First-principles data

hybrid DFT (HSE06) predicts that Li₂CuN (space group C2/m) has a net spin moment of 0.00 μB/atom.

r2SCAN+U predicts that CrV₂O₆ (space group P4₂/mnm) has a net spin moment of 0.44 μB/atom.

DFT (r2SCAN) predicts that LiPt₂O₃ (space group R-3m) has a net spin moment of 0.00 μB/atom.

DFT (PBE) predicts that Np₂SbO₂ (space group I4/mmm) has a net spin moment of 1.40 μB/atom.